DFT results

| compound | symmetry | system | theory | remark | result |
|---|---|---|---|---|---|
| monoclinic ScBiSb2Se6 | Cm | 2D sheet, 2 monolayers | r2SCAN+D3(BJ) | doubtful | ionization potential 4.90 eV |
| hexagonal intermetallic PtPd3 (11-20) | P-6m2 | 4.1-Å-thick slab | TASK | - | work function 4.23 eV |